bare TiN(100) slab, reaction thiophene → C4H3S* + H* (by C-H scission, on the surface's metal atoms), slab cell with a surface area of 1.16 nm²
functional: rev-vdW-DF2//r²SCAN+rVV10
remark: r2SCAN+rVV10 missed its lab check on barriers
ΔE‡ (from the adsorbed state): 1.71 eV
ETS relative to the separated reactants: 0.80 eV

(000-1)-oriented 4H-SiC with its surface capped by H atoms, reaction Al(CH3)3(g) + H* → Al(CH3)2* + CH4(g) (exchange with a surface group; the two bonds swap partners) at a surface C atom, lateral cell size 0.98 nm²
functional: HSE06-D3(BJ)//r²SCAN+rVV10 with a ωB97M-V cluster correction
remark: not checked against measurements
transition-state energy above the adsorbed reactants: 1.56 eV
TS energy relative to isolated reactants: 1.01 eV
backward activation energy from the adsorbed product complex: 1.99 eV
overall barrier height including desorption, max(Ej − Ei) over all states i and later states j: 1.56 eV